At the optB88-vdW//rev-vdW-DF2 level, the reaction Mo(C6H6)* → Mo(cyclo[CCHCHCHCHCH])* + H* on Si-terminated Mo5Si3(110) (remark: this method puts whole depositions too far uphill) shows a ΔE$_{rxn}$ (species adsorbed separately) of 0.75 eV.